Relaxed structures from a DFT study of Al(CH3CH(CH2)CH3) adsorbed on Al-terminated D023-ZrAl3(110)

They can include metastable forms and reference structures, such as a clean host or a free molecule. Learned potentials proposed many of the starting structures, and made any amorphous part.

A slab (Al67C4H9Zr18), relaxed in rev-vdW-DF2 with the first 48 atoms held:
98
Lattice="12.1265 0 0 -0.2084 12.1247 0 0 0 27.5" pbc="T T F"
Al 6.063 0 6
Al 0.993 1.01 6
Al 8.05 2.021 6
Al 2.979 3.031 6
Al 10.036 4.042 6
Al 4.966 5.052 6
Al -0.104 6.062 6
Al 6.952 7.073 6
Al 1.882 8.083 6
Al 8.938 9.094 6
Al 3.869 10.104 6
Al 10.925 11.114 6
Al 3.529 0.505 7.417
Zr 10.662 1.439 7.417
Zr 5.437 2.602 7.417
Al 0.444 3.537 7.417
Al 7.502 4.546 7.417
Zr 2.508 5.481 7.417
Zr 9.41 6.644 7.417
Al 4.416 7.579 7.417
Al 11.474 8.588 7.417
Zr 6.481 9.523 7.417
Zr 1.256 10.685 7.417
Al 8.389 11.62 7.417
Al 6.063 0 8.834
Al 0.993 1.01 8.834
Al 8.05 2.021 8.834
Al 2.979 3.031 8.834
Al 10.036 4.042 8.834
Al 4.966 5.052 8.834
Al -0.104 6.062 8.834
Al 6.952 7.073 8.834
Al 1.882 8.083 8.834
Al 8.938 9.094 8.834
Al 3.869 10.104 8.834
Al 10.925 11.114 8.834
Zr 3.451 0.581 10.25
Al 10.584 1.516 10.25
Al 5.515 2.525 10.25
Zr 0.522 3.46 10.25
Zr 7.423 4.623 10.25
Al 2.43 5.558 10.25
Al 9.488 6.567 10.25
Zr 4.495 7.502 10.25
Zr 11.396 8.665 10.25
Al 6.403 9.599 10.25
Al 1.334 10.608 10.25
Zr 8.467 11.543 10.25
Al 6.075 0.003 11.578
Al 8.047 2.01 11.59
Al 10.033 4.04 11.587
Al 12.021 6.065 11.588
Al 1.88 8.084 11.588
Al 3.871 10.107 11.587
Al 1.004 1.024 11.718
Al 2.96 3.018 11.738
Al 4.98 5.073 11.742
Al 6.939 7.063 11.716
Al 8.952 9.106 11.724
Al 10.914 11.101 11.724
Zr 5.46 2.579 13.041
Zr 10.66 1.447 13.062
Zr 2.502 5.487 13.067
Zr 9.416 6.636 13.058
Zr 6.473 9.526 13.059
Zr 1.264 10.677 13.058
Al 3.453 0.558 13.344
Al 7.447 4.621 13.338
Al 0.488 3.485 13.377
Al 4.468 7.537 13.369
Al 11.409 8.651 13.412
Al 8.448 11.562 13.42
Al 8.109 2.027 14.237
Al 10.042 4.051 14.246
Al 12.021 6.067 14.245
Al 1.877 8.085 14.246
Al 3.861 10.098 14.243
Al 5.842 12.075 14.219
Al 1.016 1.036 14.56
Al 2.935 3.059 14.585
Al 4.932 5.109 14.595
Al 6.925 7.053 14.56
Al 8.946 9.099 14.555
Al 10.92 11.104 14.555
Al 5.623 2.526 15.734
H 7.055 0.041 16.939
H 4.442 0.104 16.945
C 5.779 2.468 17.715
C 4.498 0.304 18.033
C 7.022 0.269 18.021
H 6.699 3.018 17.985
H 4.939 3.073 18.104
H 7.944 0.818 18.268
H 3.595 0.868 18.311
C 5.773 1.077 18.377
H 4.257 11.454 18.544
H 6.833 11.431 18.554
H 5.782 1.229 19.474

A slab (Al67C4H9Zr18), relaxed in rev-vdW-DF2 with the first 48 atoms held:
98
Lattice="12.1265 0 0 -0.2084 12.1247 0 0 0 27.5" pbc="T T F"
Al 6.063 0 6
Al 0.993 1.01 6
Al 8.05 2.021 6
Al 2.979 3.031 6
Al 10.036 4.042 6
Al 4.966 5.052 6
Al -0.104 6.062 6
Al 6.952 7.073 6
Al 1.882 8.083 6
Al 8.938 9.094 6
Al 3.869 10.104 6
Al 10.925 11.114 6
Al 3.529 0.505 7.417
Zr 10.662 1.439 7.417
Zr 5.437 2.602 7.417
Al 0.444 3.537 7.417
Al 7.502 4.546 7.417
Zr 2.508 5.481 7.417
Zr 9.41 6.644 7.417
Al 4.416 7.579 7.417
Al 11.474 8.588 7.417
Zr 6.481 9.523 7.417
Zr 1.256 10.685 7.417
Al 8.389 11.62 7.417
Al 6.063 0 8.834
Al 0.993 1.01 8.834
Al 8.05 2.021 8.834
Al 2.979 3.031 8.834
Al 10.036 4.042 8.834
Al 4.966 5.052 8.834
Al -0.104 6.062 8.834
Al 6.952 7.073 8.834
Al 1.882 8.083 8.834
Al 8.938 9.094 8.834
Al 3.869 10.104 8.834
Al 10.925 11.114 8.834
Zr 3.451 0.581 10.25
Al 10.584 1.516 10.25
Al 5.515 2.525 10.25
Zr 0.522 3.46 10.25
Zr 7.423 4.623 10.25
Al 2.43 5.558 10.25
Al 9.488 6.567 10.25
Zr 4.495 7.502 10.25
Zr 11.396 8.665 10.25
Al 6.403 9.599 10.25
Al 1.334 10.608 10.25
Zr 8.467 11.543 10.25
Al 8.051 2.018 11.588
Al 10.039 4.043 11.587
Al -0.102 6.073 11.59
Al 1.871 8.08 11.58
Al 3.866 10.101 11.587
Al 5.857 12.123 11.588
Al 1.007 1.02 11.716
Al 2.965 3.01 11.742
Al 4.986 5.065 11.738
Al 6.941 7.059 11.718
Al 8.95 9.107 11.724
Al 10.911 11.102 11.724
Zr 2.485 5.504 13.041
Zr 10.656 1.447 13.058
Zr 5.444 2.596 13.067
Zr 9.412 6.636 13.062
Zr 6.473 9.53 13.058
Zr 1.264 10.681 13.059
Al 0.499 3.462 13.34
Al 4.492 7.524 13.343
Al 3.478 0.544 13.368
Al 7.457 4.597 13.376
Al 11.416 8.646 13.42
Al 8.454 11.556 13.412
Al 8.051 2.016 14.245
Al 10.029 4.032 14.246
Al 11.962 6.056 14.238
Al 1.894 8.131 14.222
Al 3.876 10.109 14.245
Al 5.86 12.122 14.247
Al 1.021 1.029 14.559
Al 3.014 2.971 14.592
Al 5.009 5.023 14.584
Al 6.929 7.047 14.56
Al 8.943 9.104 14.555
Al 10.917 11.108 14.555
Al 2.314 5.545 15.733
H 3.604 7.898 16.953
H 0.996 8.069 16.972
C 2.169 5.586 17.715
H 1.224 5.077 17.984
C 3.551 7.685 18.039
H 2.98 4.937 18.093
C 1.032 7.836 18.054
H 4.43 7.074 18.297
H 0.089 7.33 18.311
C 2.246 6.968 18.39
H 3.638 8.649 18.563
H 1.066 8.797 18.589
H 2.24 6.807 19.486

A slab (Al67C4H9Zr18), relaxed in rev-vdW-DF2 with the first 48 atoms held:
98
Lattice="12.1265 0 0 -0.2084 12.1247 0 0 0 27.5" pbc="T T F"
Al 6.063 0 6
Al 0.993 1.01 6
Al 8.05 2.021 6
Al 2.979 3.031 6
Al 10.036 4.042 6
Al 4.966 5.052 6
Al -0.104 6.062 6
Al 6.952 7.073 6
Al 1.882 8.083 6
Al 8.938 9.094 6
Al 3.869 10.104 6
Al 10.925 11.114 6
Al 3.529 0.505 7.417
Zr 10.662 1.439 7.417
Zr 5.437 2.602 7.417
Al 0.444 3.537 7.417
Al 7.502 4.546 7.417
Zr 2.508 5.481 7.417
Zr 9.41 6.644 7.417
Al 4.416 7.579 7.417
Al 11.474 8.588 7.417
Zr 6.481 9.523 7.417
Zr 1.256 10.685 7.417
Al 8.389 11.62 7.417
Al 6.063 0 8.834
Al 0.993 1.01 8.834
Al 8.05 2.021 8.834
Al 2.979 3.031 8.834
Al 10.036 4.042 8.834
Al 4.966 5.052 8.834
Al -0.104 6.062 8.834
Al 6.952 7.073 8.834
Al 1.882 8.083 8.834
Al 8.938 9.094 8.834
Al 3.869 10.104 8.834
Al 10.925 11.114 8.834
Zr 3.451 0.581 10.25
Al 10.584 1.516 10.25
Al 5.515 2.525 10.25
Zr 0.522 3.46 10.25
Zr 7.423 4.623 10.25
Al 2.43 5.558 10.25
Al 9.488 6.567 10.25
Zr 4.495 7.502 10.25
Zr 11.396 8.665 10.25
Al 6.403 9.599 10.25
Al 1.334 10.608 10.25
Zr 8.467 11.543 10.25
Al 8.048 2.018 11.587
Al 10.038 4.04 11.588
Al -0.103 6.06 11.589
Al 1.885 8.085 11.587
Al 3.871 10.116 11.579
Al 5.845 12.122 11.59
Al 1.005 1.024 11.724
Al 2.966 3.019 11.724
Al 4.98 5.063 11.718
Al 6.939 7.053 11.738
Al 8.959 9.108 11.742
Al 10.915 11.101 11.716
Zr 6.457 9.545 13.041
Zr 10.655 1.446 13.058
Zr 5.445 2.6 13.062
Zr 2.501 5.489 13.058
Zr 9.416 6.637 13.067
Zr 1.26 10.677 13.059
Al 4.472 7.504 13.343
Al 8.465 11.567 13.338
Al 3.469 0.562 13.42
Al 0.508 3.473 13.412
Al 7.45 4.589 13.376
Al 11.432 8.638 13.369
Al 6.069 0.059 14.238
Al 8.059 2.027 14.246
Al 10.041 4.04 14.246
Al -0.102 6.058 14.246
Al 1.876 8.075 14.243
Al 3.819 10.091 14.219
Al 0.999 1.018 14.555
Al 2.969 3.026 14.555
Al 4.991 5.075 14.56
Al 6.982 7.028 14.585
Al 8.995 9.062 14.594
Al 10.905 11.087 14.559
Al 6.394 9.697 15.734
H 4.032 8.394 16.923
H 3.848 11.003 16.954
C 6.329 9.833 17.716
C 4.229 8.444 18.012
H 6.832 10.778 17.996
C 4.072 10.962 18.037
H 6.976 9.022 18.097
H 4.838 7.565 18.277
H 4.574 11.906 18.303
C 4.94 9.75 18.376
H 3.258 8.355 18.522
H 3.107 10.925 18.564
H 5.09 9.751 19.473

A slab (Al67C4H9Zr18), relaxed in rev-vdW-DF2 with the first 48 atoms held:
98
Lattice="12.1265 0 0 -0.2084 12.1247 0 0 0 27.5" pbc="T T F"
Al 6.063 0 6
Al 0.993 1.01 6
Al 8.05 2.021 6
Al 2.979 3.031 6
Al 10.036 4.042 6
Al 4.966 5.052 6
Al -0.104 6.062 6
Al 6.952 7.073 6
Al 1.882 8.083 6
Al 8.938 9.094 6
Al 3.869 10.104 6
Al 10.925 11.114 6
Al 3.529 0.505 7.417
Zr 10.662 1.439 7.417
Zr 5.437 2.602 7.417
Al 0.444 3.537 7.417
Al 7.502 4.546 7.417
Zr 2.508 5.481 7.417
Zr 9.41 6.644 7.417
Al 4.416 7.579 7.417
Al 11.474 8.588 7.417
Zr 6.481 9.523 7.417
Zr 1.256 10.685 7.417
Al 8.389 11.62 7.417
Al 6.063 0 8.834
Al 0.993 1.01 8.834
Al 8.05 2.021 8.834
Al 2.979 3.031 8.834
Al 10.036 4.042 8.834
Al 4.966 5.052 8.834
Al -0.104 6.062 8.834
Al 6.952 7.073 8.834
Al 1.882 8.083 8.834
Al 8.938 9.094 8.834
Al 3.869 10.104 8.834
Al 10.925 11.114 8.834
Zr 3.451 0.581 10.25
Al 10.584 1.516 10.25
Al 5.515 2.525 10.25
Zr 0.522 3.46 10.25
Zr 7.423 4.623 10.25
Al 2.43 5.558 10.25
Al 9.488 6.567 10.25
Zr 4.495 7.502 10.25
Zr 11.396 8.665 10.25
Al 6.403 9.599 10.25
Al 1.334 10.608 10.25
Zr 8.467 11.543 10.25
Al 6.075 0.003 11.579
Al 8.047 2.011 11.59
Al 10.033 4.04 11.587
Al -0.105 6.065 11.588
Al 1.88 8.084 11.588
Al 3.871 10.107 11.587
Al 1.004 1.024 11.718
Al 2.96 3.018 11.738
Al 4.98 5.073 11.742
Al 6.939 7.063 11.716
Al 8.952 9.106 11.724
Al 10.914 11.101 11.724
Zr 5.46 2.579 13.041
Zr 10.66 1.448 13.062
Zr 2.502 5.487 13.067
Zr 9.416 6.636 13.058
Zr 6.473 9.527 13.059
Zr 1.264 10.678 13.058
Al 3.454 0.559 13.343
Al 7.447 4.621 13.34
Al 0.489 3.486 13.376
Al 4.468 7.538 13.369
Al 11.409 8.651 13.412
Al 8.448 11.562 13.42
Al 8.11 2.027 14.237
Al 10.043 4.051 14.246
Al -0.105 6.067 14.246
Al 1.877 8.085 14.246
Al 3.861 10.098 14.244
Al 5.843 12.076 14.22
Al 1.016 1.036 14.56
Al 2.936 3.059 14.586
Al 4.932 5.11 14.593
Al 6.925 7.053 14.56
Al 8.947 9.099 14.555
Al 10.92 11.104 14.555
Al 5.631 2.534 15.734
H 6.995 0.022 16.953
H 4.382 0.156 16.951
C 5.791 2.483 17.715
C 6.96 0.247 18.035
C 4.439 0.363 18.038
H 6.731 3.001 17.98
H 4.975 3.12 18.103
H 7.897 0.764 18.293
H 3.553 0.959 18.306
C 5.737 1.096 18.384
H 6.733 11.407 18.565
H 4.162 11.519 18.556
H 5.747 1.252 19.48

A slab (Al67C4H9Zr18), relaxed in rev-vdW-DF2 with the first 48 atoms held:
98
Lattice="12.1265 0 0 -0.2084 12.1247 0 0 0 27.5" pbc="T T F"
Al 6.063 0 6
Al 0.993 1.01 6
Al 8.05 2.021 6
Al 2.979 3.031 6
Al 10.036 4.042 6
Al 4.966 5.052 6
Al -0.104 6.062 6
Al 6.952 7.073 6
Al 1.882 8.083 6
Al 8.938 9.094 6
Al 3.869 10.104 6
Al 10.925 11.114 6
Al 3.529 0.505 7.417
Zr 10.662 1.439 7.417
Zr 5.437 2.602 7.417
Al 0.444 3.537 7.417
Al 7.502 4.546 7.417
Zr 2.508 5.481 7.417
Zr 9.41 6.644 7.417
Al 4.416 7.579 7.417
Al 11.474 8.588 7.417
Zr 6.481 9.523 7.417
Zr 1.256 10.685 7.417
Al 8.389 11.62 7.417
Al 6.063 0 8.834
Al 0.993 1.01 8.834
Al 8.05 2.021 8.834
Al 2.979 3.031 8.834
Al 10.036 4.042 8.834
Al 4.966 5.052 8.834
Al -0.104 6.062 8.834
Al 6.952 7.073 8.834
Al 1.882 8.083 8.834
Al 8.938 9.094 8.834
Al 3.869 10.104 8.834
Al 10.925 11.114 8.834
Zr 3.451 0.581 10.25
Al 10.584 1.516 10.25
Al 5.515 2.525 10.25
Zr 0.522 3.46 10.25
Zr 7.423 4.623 10.25
Al 2.43 5.558 10.25
Al 9.488 6.567 10.25
Zr 4.495 7.502 10.25
Zr 11.396 8.665 10.25
Al 6.403 9.599 10.25
Al 1.334 10.608 10.25
Zr 8.467 11.543 10.25
Al 6.066 -0.001 11.589
Al 8.051 2.019 11.589
Al 10.04 4.044 11.587
Al -0.101 6.073 11.592
Al 1.871 8.08 11.587
Al 3.866 10.102 11.588
Al 1.006 1.021 11.716
Al 2.965 3.01 11.742
Al 4.984 5.064 11.732
Al 6.942 7.059 11.716
Al 8.95 9.107 11.723
Al 10.911 11.103 11.723
Zr 2.487 5.504 13.043
Zr 10.655 1.448 13.057
Zr 5.442 2.597 13.067
Zr 9.413 6.636 13.062
Zr 6.473 9.531 13.057
Zr 1.264 10.683 13.061
Al 0.499 3.463 13.337
Al 4.489 7.529 13.339
Al 3.477 0.547 13.372
Al 7.46 4.596 13.377
Al 11.414 8.647 13.42
Al 8.453 11.558 13.41
Al 6.067 -0.001 14.247
Al 8.051 2.016 14.246
Al 10.031 4.032 14.247
Al 11.964 6.056 14.241
Al 1.89 8.139 14.233
Al 3.877 10.111 14.247
Al 1.02 1.034 14.56
Al 3.012 2.978 14.595
Al 5.01 5.025 14.568
Al 6.931 7.049 14.552
Al 8.942 9.106 14.553
Al 10.914 11.111 14.553
Al 2.337 5.604 15.735
H 4.232 7.514 16.929
H 4.806 5.048 17.497
C 2.09 5.824 17.697
H 1.261 6.546 17.821
H 3.066 8.4 17.947
C 3.852 7.628 17.962
H 1.718 4.862 18.096
C 4.419 5.235 18.517
C 3.319 6.296 18.495
H 4.687 8.004 18.574
H 4.049 4.276 18.911
H 5.273 5.554 19.134
H 2.998 6.46 19.542
